Compound; Space group; Case; Method; Remark; Result
Bi₂Sb₂S₃Te₃; P2/m; -; r2SCAN+D4; doubtful: the gap is so narrow that the bands may be inverted; CBM effective mass 0.15 m_0
Rb2VF2Br4; I4/mmm; -; PBEsol; doubtful; hole conductivity effective mass (directional harmonic mean) 3.453 m_0
Ba₂BiAs₅; Cm; -; r²SCAN; -; "electronic density of states near the Fermi level (within about 0.4 eV) 0.112 states/eV per atom; formation energy referenced to the C2/m phases of BaAs₃ and BaBi₃ 2.656 meV atom⁻¹"
PtAg₃; I4/mmm; (100) face, 4.0 Å film; r²SCAN; -; vacuum work function 4.62 eV
CaI₂; R3̄m; 2D slab, 4 layers; HSE06+D3; -; calculated E_g (direct) 5.382 eV
GeSi₅; Amm2; Sn replacing Ge (SnGe), 1 in 12; r2SCAN+rVV10+SOC; doubtful: it includes the strain energy of another functional's geometry; energy of substitution 0.51 eV
Mo3S3I; R-3; -; r2SCAN+SOC; -; electronic density of states near the Fermi level (within about 0.4 eV) 0.565 states/eV per atom
MgSn₄Te₅; C2/m; In replacing Sn (InSn) (site 2 of 2), 1 in 12; N12; -; calculated HOMO-LUMO gap 0.000 eV